Simulation summary

When a Ga atom (neighbours O at 1.83, 1.84, 1.85 and 1.87 Å; nearest metal Ga at 3.18 Å) in amorphous InGaZnO$_{4}$ with a low mass density of 4.75 g cm⁻³ (pristine, quenched model 5) is calculated with HSE06 ΔSCF on r2SCAN geometries (remark: not checked against measurements; a learned potential made the glass), the Ga 2p BE shift vs. mean Ga BE of the defect-free film is -0.04 eV.